DFT results

Compound; Space group; Case; Theory; Result
CaF2-type cobalt disilicide; -; wavelength: 555, thickness: 200; GGA-PBEsol; "CIE b* -15; chroma 15; solar absorptance of a flat surface 43 %; visible light transmittance of a film 200 nm thick 0.00 %; photon-energy span of the hyperbolic band 0.00 eV; polarization contrast in reflectance at 555 nm 0 points"
Na₃Cd₁₁; #71; wavelength: 950, thickness: 10; r2SCAN+rVV10; "CIE b* 2; chroma 2; solar absorptance of a flat surface 22 %; visible light transmittance of a film 10 nm thick 25 %; photon-energy span of the hyperbolic band 0.00 eV; polarization contrast in reflectance at 950 nm 7 points"
Sc₆Ni₂Cd; #71; wavelength: 210, thickness: 10; r²SCAN; "CIE b* 2; chroma 3; solar absorptance of a flat surface 43 %; visible light transmittance of a film 10 nm thick 31 %; photon-energy span of the hyperbolic band 0.00 eV; polarization contrast in reflectance at 210 nm 5 points"
Ti₂AlSi₃; #38; wavelength: 300, thickness: 10; GGA-PBEsol; "CIE b* 0.0; chroma 0.0; solar absorptance of a flat surface 46 %; visible light transmittance of a film 10 nm thick 19 %; photon-energy span of the hyperbolic band 0.00 eV; polarization contrast in reflectance at 300 nm 6 points"
TaTe5; Cmcm; wavelength: 633, thickness: 10; r²SCAN; "CIE b* 0.0; chroma 1; solar absorptance of a flat surface 51 %; visible light transmittance of a film 10 nm thick 36 %; photon-energy span of the hyperbolic band 0.14 eV; polarization contrast in reflectance at 633 nm 21 points"
CaCr4C4; I4/m; wavelength: 555, thickness: 200; GGA-PBEsol; "CIE b* 6; chroma 9; solar absorptance of a flat surface 48 %; visible light transmittance of a film 200 nm thick 0.00 %; photon-energy span of the hyperbolic band 0.00 eV; polarization contrast in reflectance at 555 nm 1 points"